First-principles data

amorphous In-Zn-O with In:Zn = 1:2, In atom (bonded to 5 O at 2.04 to 2.18 Å), quenched sample no. 4, free of defects by LAK on r²SCAN geometries (remark: such values missed their lab check, which had only other elements; a learned potential made the glass) -> quadrupole coupling C_Q of ¹¹⁵In 119 MHz
polar orthorhombic (Pca2_1) ZrO2, Mg on 3.12% of cation sites, compensating O vacancies on 1.56% of O sites, uncompensated O vacancies on 3.12% of O sites, σ = 0, single SQS configuration, Zr31MgO61 by HSE (remark: not checked against measurements) -> theoretical band gap (counting any defect levels) 2.2 eV
hydroxylated m-ZrO2(-111) slab carrying 4.5 bridging OH groups per square nanometre, reaction O-H* + AlEt3 → O-AlEt2* + C2H6 (first ligand exchange), periodic cell with a 1.33 nm² cross section by HSE06-D3(BJ)//r²SCAN+rVV10 (remark: not checked against measurements) -> reaction energy (from the separated reactants to the separated products) -3.61 eV, reaction energy (from the separated reactants to the adsorbed products, before desorption) -3.89 eV, desorption energy of the gaseous product 0.28 eV
initially bare amorphous InGaZnO4, then with 1.7 HF per nm² added, recoil ejection of F from the surface, F atom 0.36 Å below the topmost atom, with 1 F-Ga bond to the surface, recoil along the outward surface normal, 1.16 nm² cell, 0 K by RPBE on r²SCAN geometries (remark: not checked against measurements; a learned potential made the glass) -> frozen-atom removal energy (to take neutral F far away with every atom frozen) 5.34 eV
the reaction cyclo[C(CCH3)CHCHCHCH]* → cyclo[C(CCH2)CHCHCHCH]* + H* on Co/Si-terminated CoSi2(110) by r²SCAN+rVV10//rev-vdW-DF2 (remark: not checked against measurements; the surface itself rearranges) -> reaction energy (each species adsorbed separately) 0.51 eV
dissociation of adsorbed Zr(C2H4)F3 into adsorbed ZrF3 and C2H4 on the Al-terminated (110) surface of D0₂₃ ZrAl3 by harmonic transition-state theory on optB88-vdW//rev-vdW-DF2 (remark: the same calculation in rev-vdW-DF2 missed its lab check on barriers; the saddle has no imaginary mode on a rigid slab) -> log10 of the forward rate constant in s⁻¹ (200 °C) 1.0, log10 of the forward rate constant in s⁻¹ (300 °C) 3.2, log10 of the forward rate constant in s⁻¹ (400 °C) 4.7, log10 of the backward rate constant in s⁻¹ (300 °C, per site at unit coverages) 7.3
CdTe (cadmium(II) telluride), vacancy-vacancy pair (V_Te–V_Te), charge +2, atom: Cd with 3 Te at 2.74 to 2.78 Å, 3.6 Å from the defect by r²SCAN -> Bader charge of Cd (ground state) 0.57 e, change in the Bader charge of Cd (from the perfect crystal) -0.03 e
amorphous In-Zn-O with In:Zn = 2:1, O atom (of a hydroxyl; neighbours In at 2.17 Å (which has 6 O), In at 2.23 Å (6 O); H at 0.986 Å; 0.99 Å from the defect) at interstitial H (charge -1; as a hydroxyl; nearest metals Zn at 2.5 Å, In at 2.6 Å, In at 2.6 Å, Zn at 2.7 Å and In at 2.9 Å) by LAK on r²SCAN geometries (remark: such values missed their lab check; a learned potential made the glass; it may ionize in a larger cell; metals trap two of the electrons, and in HSE06 such forms are almost never as stable as charge +1; includes a lasting rearrangement of the glass) -> quadrupole coupling C_Q of ¹⁷O -5.35 MHz, field-gradient asymmetry η 0.56
amorphous In-Ga oxide (In:Ga = 1:5), In atom (bonded to 6 O; 2.93 Å from the defect) at interstitial H (charge +1; as a hydroxyl; nearest metals Ga at 2.3 Å, In at 2.6 Å, Ga at 2.7 Å, In at 2.9 Å and In at 2.9 Å) by LAK on r²SCAN geometries (remark: such values missed their lab check, which had only other elements; a learned potential made the glass) -> quadrupole coupling C_Q of ¹¹⁵In 102 MHz
iodine adatom on the (111) face of rhodium with a pre-existing adlayer of 1.9 2,4-pentanedionate ligands per nm², 1.57 nm² cell, acac: acetylacetonate by RPBE//rev-vdW-DF2 (remark: the same calculation in rev-vdW-DF2 missed its lab check on clean surfaces; the clean surface's cell may differ in width) -> change in adsorption energy from the clean surface (positive if weaker) 0.26 eV
Ti-site P in amorphous Ti42C17N41, average over sites by PBEsol on r²SCAN geometries (remark: not checked against measurements; a learned potential made the glass; only 2 sites gave a value; sites were chosen for an easy hop of the host's atom) -> binding energy to a neighbouring Ti vacancy (positive if they attract) 0.91 eV
Si44O66 model of amorphous SiOₓ with x = 1.5, one He atom by PBE0-D3(BJ) on r²SCAN+rVV10 geometries (remark: not checked against measurements; the glass is a bond-switching model) -> solution energy at the lowest site (from the free gas, negative if bound, median over 5 cells) -0.05 eV
amorphous InGaZnO_x (In/Ga/Zn molar ratio 3/1/1), In atom (neighbours O at 2.07, 2.07, 2.11, 2.19 and 2.22 Å; nearest metal Zn at 3.06 Å; 2.64 Å from the defect) at interstitial H (charge +1; as a hydroxyl; nearest metals In at 2.6 Å, Ga at 2.7 Å, In at 2.7 Å, In at 2.8 Å and In at 2.8 Å) by r²SCAN (remark: such values missed their lab check, which had only other elements; a learned potential made the glass) -> quadrupole coupling C_Q of ¹¹⁵In -179 MHz, field-gradient asymmetry η 0.22
Zn2SnO4 (P4122) with Zr on 3.12% of the Zn sites (7.7×10²⁰ cm⁻³), periodic array of neutral dopants, site beside 6 O, at the undoped r2SCAN lattice, site symmetry 2 by r²SCAN (remark: the same calculation in HSE06 missed its lab check; another form is close in energy, and other methods may prefer it) -> change from spin-orbit coupling in the optical effective mass (undoped host with as many electrons in rigid bands) 0.0 %
organosilicate glass (SiCOH) with CH3/Si = 1/3 (Si30C10O55H30 model), reaction Si-O + HBr → Si-Br + H-O of one molecule with one Si-O bond, attack at the Si of one SiO3C1 unit, 1.65 Å bond picked for low saddle-point energy, leaving O shared by 2 Si with a bridging angle of 122° by r²SCAN+rVV10 (remark: this method missed its lab check on reaction energies; the glass is a bond-switching model) -> free energy of reaction (each gas at 1 bar, 25 °C) 0.79 eV, free energy of reaction (each gas at 1 bar, 400 °C) 1.33 eV, free energy of reaction (each gas at 1 bar, 900 °C) 2.00 eV
bare wurtzite ZnO(10-10), ordered monolayer of the alcohol C18H38O (R-OH → RO* + H*, R = octadecyl, H* on a surface anion), 3.98 molecules per nm², 2 per cell by optB88-vdW on rev-vdW-DF2 geometries (remark: this kind of calculation missed its lab check; such changes were mostly too negative; protons moved, so the layer isn't quite the equation's product) -> change in work function on coating (the step in the vacuum level, with no band bending) -0.91 eV
4H-SiC in P63mc, P on Si's site next to S on C's site, 4H polytype, charge +1, Cs symmetry, local vibrational mode: the 3rd highest of 3, mostly of atoms other than the defect's P, in a phonon gap by r²SCAN -> share of the mode's kinetic energy (on a C 1.80 Å from the defect's P, the higher in share of 2 such) 0.43, share of the mode's kinetic energy (on a C 1.80 Å from the defect's P, the lower in share of 2 such) 0.13, share of the mode's kinetic energy (on a Si 2.48 Å from the defect's P, the higher in share of 2 such) 0.12, share of the mode's kinetic energy (on a C 1.81 Å from the defect's P) 0.05, share of the mode's kinetic energy (on a Si 2.48 Å from the defect's P, the lower in share of 2 such) 0.04
HfO2 (hafnium(IV) oxide) in Pca21, No. 29, La atom occupying a Hf lattice site (La_Hf), charge +1, spin 1, about C1 symmetry, nucleus: O with 3 Hf at 2.13 to 2.24 Å and 1 O at 2.29 Å, with the most spin by HSE (remark: a lower, rearranged state exists; the defect's images may have set the spin's place; the electron may be partly the host's own) -> isotropic ¹⁷O hyperfine coupling a -28.3 MHz, axial ¹⁷O hyperfine coupling b (A∥ = a + 2b) -46.0 MHz, quadrupole coupling eQVzz/h of ¹⁷O -8.97 MHz, field-gradient asymmetry η 0.07, net spin on the atom (in its Voronoi cell) 0.579 electrons, net s spin on the atom (in its PAW sphere) 0.011 electrons
corundum (aluminum(III) oxide), Rh in an interstitial position (Rh_i), charge 0, spin 1/2, about C1 symmetry, nucleus: Rh with 5 O at 2.03 to 2.41 Å and 1 Al at 2.16 Å, part of the defect and with the most spin by r²SCAN on HSE06 geometries (remark: transition-metal guests' couplings missed their lab check; the orbital term is left out, and may be large) -> isotropic ¹⁰³Rh hyperfine coupling a 126 MHz, axial ¹⁰³Rh hyperfine coupling b (A∥ = a + 2b) 23.6 MHz
CuAu-I ordered InGaAs2, Au atom occupying a Ga lattice site (Au_Ga), net spin moment: 0 μB for charge 0, 1 μB for charge -1 by HSE (remark: the spin is unsure; such energies were too low in their lab check) -> vertical emission energy if radiative (electron capture at charge 0) 0.24 eV, vertical photoionization energy (electron release from charge -1) 0.40 eV, vertical emission energy if radiative (hole capture at charge -1) 0.23 eV, vertical photoionization energy (hole release from charge 0) 0.39 eV
*CNH → *CN + *H on NiAl(100) (Al-terminated) by rev-vdW-DF2 (remark: this method missed its lab check) -> activation barrier from the adsorbed reactant 1.64 eV
SiO2(101) (α-cristobalite, 4.9 single silanols/nm²), band of the O-H stretch of weakly hydrogen-bonded OH bonded to Si (the higher in wavenumber of 2 such; one mode per cell) at the reacting site before the step O-HfBr3* + H → O-HfBr2* + HBr (earlier: HfBr4 binds at O-H and loses Br as HBr), lateral cell size 1.6 nm² by rev-vdW-DF2 (remark: such values missed their lab check in r2SCAN+rVV10) -> harmonic wavenumber 3619 cm-1
amorphous InGaZnO_x (In/Ga/Zn molar ratio 1/3/2), nearest metal to an H on metal at an O vacancy holding one H (charge -1; with two electrons trapped on metals) by r²SCAN (remark: such values missed their lab check; a learned potential made the glass; some sites may ionize in a larger cell; some sites aren't minima in HSE06; some sites include a lasting rearrangement of the glass; most sites are probably less stable than at charge +1) -> size of the quadrupole coupling C_Q of ⁶⁷Zn (mean over 9 sites where that is Zn) 25.8 MHz, size of the quadrupole coupling C_Q of ⁶⁷Zn (lowest of 9 sites where that is Zn) 11.2 MHz, size of the quadrupole coupling C_Q of ⁶⁷Zn (highest of 9 sites where that is Zn) 39.5 MHz, scatter (1σ) of the size of the quadrupole coupling C_Q of ⁶⁷Zn (over 9 sites where that is Zn) 7.9 MHz
C2H4 adsorbed on bare hexagonal La2O3(0001), coverage 0.83 per nm², intact by ωB97M-V//r²SCAN+rVV10 -> adsorption energy (negative if bound) -0.39 eV
H-covered In0.25Ga0.75N(0001), reaction H* + H* → H2(g) (recombinative desorption) at two neighbouring top atoms (Ga-H and Ga-H), H on three top atoms in four, 1.11 nm² cell by r²SCAN+rVV10 (remark: one random arrangement of the alloy) -> H-H distance at the transition state (a bond that the reaction forms) 0.78 Å, Ga-H distance at the transition state (a bond that the reaction breaks, shorter of two) 2.45 Å, Ga-H distance at the transition state (a bond that the reaction breaks, longer of two) 2.47 Å, lower bound on the transition state's imaginary frequency 391 cm-1
non-crystalline ZrO2 layer over a non-crystalline Al2O3 underlayer, O atom (bonded to 3 Zr at 2.12 to 2.21 Å; 1.9 Å from the defect's centre; 3.3 Å into the amorphous ZrO2 from the interface) at an O vacancy (charge 0; 4.2 Å into the amorphous ZrO2 from the interface) in a stack by HSE (remark: one small model of the interface; includes a wider rearrangement of the stack) -> intrinsic-atomic-orbital (IAO) charge of O (ground state) -0.82 e
Mg3CdTe4 in P-43m, No. 215, N atom occupying a Te lattice site (N_Te), chemically ordered alloy by r²SCAN+rVV10 with HSE06 band edges + a polaron self-interaction correction (remark: this method missed its lab check on levels) -> zero phonon line (electron capture at charge 0) 2.37 eV, relaxation energy (electron capture at charge 0) 0.44 eV, mean phonon energy (electron capture at charge 0) 20 meV, lower bound on the Huang Rhys factor (electron capture at charge 0) 21.9, classical barrier to nonradiative capture (electron capture at charge 0) 2.11 eV, emission width at 300 K (electron capture at charge 0) 0.36 eV
gas-phase dissociative electron attachment e⁻ + BMe2(CH2SiMe3) → BMe2⁻ + CH2SiMe3 by B2GP-PLYP-D3(BJ)//ωB97X-D3(BJ) (remark: not checked against measurements) -> thermochemical threshold energy at 0 K 4.47 eV
antipolar Pbca HfO2 co-doped with 12.5% Y and 6.25% Ti on the cation sublattice and charge-compensated by 3.12% vacancies on the O sublattice, σ = 0, single SQS configuration, Hf26Y4Ti2O62 by r²SCAN+rVV10 -> mean Bader charge of Y 2.25 e, mean Bader charge of Hf 2.72 e, mean Bader charge of Ti 2.30 e, mean Bader charge of O -1.36 e
Ru(C6H6) + GeH4 → RuH(C6H6)(GeH3) (gas phase, oxidative addition) by ωB97X-D3(BJ) -> Ge-H distance (broken bond, in the product) 2.44 Å, Ge-H Mayer bond order (broken bond, in the product) 0.08, Ru-Ge distance (new bond in the product) 2.42 Å, Ru-Ge Mayer bond order (new bond in the product) 0.93, Ru-H distance (new bond in the product) 1.60 Å, Ru-H Mayer bond order (new bond in the product) 0.85
Ta(NH)Br3_ad + H_ad → Ta(NH)Br2_ad + HBr_ad on TaN(10-11) (ε phase, N-terminated) by RPBE//rev-vdW-DF2 (remark: the path's real top is probably higher; only an estimate, as no saddle converged) -> activation barrier from the separately adsorbed reactants 1.37 eV
Ge(111), with one H on each top Ge atom, etch step (*Ge)2GeH2 → the surface without it + GeH2(g) (GeH2 leaving; once the site has reacted with 1 H2), 1.25 nm² cell by rev-vdW-DF2//r²SCAN+rVV10 (remark: r2SCAN+rVV10 missed its lab check on desorption; includes the relief of any strain from the step before) -> reaction energy (to the separated products) 2.78 eV